Computed values

Ga<sub>2</sub>Ti<sub>7</sub>O<sub>6</sub> (space group C2/m) by HSE06 => calculated E<sub>gap</sub> 0.00 eV
RuPbO<sub>3</sub> (space group P2<sub>1</sub>/m) by rSCAN => calculated E<sub>gap</sub> 0.42 eV